Simulation summary

## α-Al2O3 (R-3c), Mo on Al's site, charge +1, spin 1, about C1 symmetry, nucleus: Al with 6 O at 1.82 to 2.01 Å, 2.87 Å from the atom with the most spin
HSE results
remark: the isotropic part lacks core polarization
a_iso(²⁷Al): 6.03 MHz
²⁷Al dipolar hyperfine coupling b (A∥ = a_iso + 2b): 0.81 MHz

## 2H-AlN, substitutional Hf on the Al site complexed with the N vacancy, charge -1, spin 1/2, about C1 symmetry, nucleus: Al with 3 N at 1.92 to 1.95 Å, 2.76 Å from the atom with the most spin
r²SCAN on HSE06 geometries results
remark: the isotropic part lacks core polarization
a_iso(²⁷Al): -54.5 MHz
²⁷Al dipolar hyperfine coupling b (A∥ = a_iso + 2b): 3.20 MHz